Computed values

The reaction Y* + 3 F* + 2 CO(g) → Y vacancy + YF3(CO)2(g) at a top Y atom (originally bonded to 3 O and 3 F) on bixbyite-structure Y2O3(111) fluorinated to 3.1 F per nm² (1.94 nm² surface cell) was studied in rev-vdW-DF2//r2SCAN+rVV10 (remark: not checked against measurements), where its overall reaction energy per atom removed equals 6.91 eV.